First-principles data

Q: What does rev-vdW-DF2 on r2SCAN+rVV10 geometries give for the reaction S-S + CH3OH → S-OCH3 + H-S of one molecule with one S-S bond in GeS<sub>2</sub> (amorphous) (at one 2.06 Å bond picked as typical, with the attacked S bonded to 1 S and 1 Ge, and the leaving S to 2 S at an angle of 107° to the bond) (remark: not checked against measurements; a learned potential made the glass)?
A: The pre-reaction complex (PRC) formation energy from the free gas molecule and the empty glass host is -0.48 eV.

Q: What does ωB97X-D3(BJ) give for the reactant complex of the gas-phase ligand exchange Ti(CH3)2Cp2 + AlH3 → TiH(CH3)2Cp + AlH2Cp (S = 0)?
A: The r(Al–C) for the bond made in the reaction is 3.13 Å and the Mayer bond order of the new Al–C bond made by the reaction is 0.00.